First-principles data

[DFT-LDA] TiRuGe2O8 (Imm2) (remark: doubtful: it includes the strain energy of another functional's geometry): formation energy referenced to the Immm phases of TiRu3O8 and TiGe3O8 = 37.49 meV/atom